Within OFR2, YSc2WHf3N8 in C2/m (remark: doubtful: it includes the strain energy of another functional's geometry) is found to have an alloy formation enthalpy from the R-3m parent compounds Sc3WHf3N8 and Y3WHf3N8 of 16.56 meV/atom.